DFT results

We ran r2SCAN ΔSCF on r2SCAN+rVV10 geometries on a surface O atom (bonded to Si, and to Al of the adsorbate; 0.3 Å below the adsorbate-free surface's top heavy atom) beside the adsorbed product of the step O-H* + AlMe2(OiPr) → O-AlMe(OiPr)* + CH4 on α-cristobalite SiO₂(101) surface with 4.9 single silanol groups per nm² (coverage 0.61 × 10¹⁴ cm⁻²) (remark: its lab check passed, but had no case like this; the product may have lower forms) and found that its BE(O 1s) relative to E_vac of the surface prior to adsorption (single-line experimental calibration) is 536.75 eV, its O 1s binding energy shift relative to the substrate peak is -1.23 eV, its O 1s initial-state shift vs. the substrate line is -1.13 eV and its ΔBE_final(O 1s) vs. substrate peak is -0.10 eV. When a surface O atom (bonded to 2 Al, and to Zr of the adsorbate; accepting an H bond from O; level with the adsorbate-free surface's top heavy atom) beside the adsorbed product of the step O-H* + ZrCp(NMe2)3 → O-Zr(C5H5)(NMe2)2* + HNMe2 on α-Al₂O₃ (0001) (hydroxylated, bridging OH: 15.3 nm⁻²) (coverage 0.73 × 10¹⁴ cm⁻²) is calculated with HSE06 ΔSCF on r2SCAN+rVV10 geometries (remark: its lab check passed, but had no case like this; the product may have lower forms), the BE(O 1s) relative to E_vac of the surface prior to adsorption (single-line experimental calibration) is 533.30 eV and the O 1s binding energy shift relative to the substrate peak is -0.85 eV. When a surface O atom (bonded to 2 Hf, and to Hf of the adsorbate; level with the adsorbate-free surface's top heavy atom) beside the adsorbed product of the step HfCp(NMe2)3 → Hf(C5H5)(NMe2)2* + NMe2* on bare monoclinic HfO2(-111) (coverage 0.76 per nm²) is calculated with r2SCAN ΔSCF on r2SCAN+rVV10 geometries (remark: its lab check passed, but had no case like this; the product may have lower forms), the BE(O 1s) relative to E_vac of the surface prior to adsorption (single-line experimental calibration) is 535.20 eV, the O 1s binding energy shift relative to the substrate peak is -0.28 eV, the O 1s initial-state shift vs. the substrate line is -0.35 eV and the ΔBE_final(O 1s) vs. substrate peak is 0.07 eV.